When ZrCo3O5 in Pca21, #29 is calculated with r2SCAN+U, the largest atomic moment is 2.46 μB, the magnetisation is 0.00 T and the lead of parallel spins over the best other order is -54 meV per magnetic atom. We ran r2SCAN meta-GGA on LiMgCo3Sn3 in P-3m1 and found that its largest atomic moment is 1.44 μB, its magnetisation is 0.00 T, its size of the spin polarisation at Fermi level is 0.00 % and its lead of parallel spins over the best other order is -8.9 meV per magnetic atom.